| Crystal | Space group | Case | measured | Theory | Calculated Eg [eV] |
|---|---|---|---|---|---|
| SiO2 | C2/m | - | SiO2 (amorphous, fused silica): band gap = 9.0 eV (298 K) | PBE | 4.85 |
| ordered GaSe0.5S0.5 | No. 187 | -2.4% uniaxial deformation along [11-20] | - | HSE06@PBE | 1.93 |
| Rb3Ca2Cl7 | I4/mmm | +1% biaxial strain in the (110) plane | - | PBEsol | 4.86 |
| corundum-type Ga2O3 | - | - | band gap = 5.1 eV (α, corundum) | TASK | 3.94 |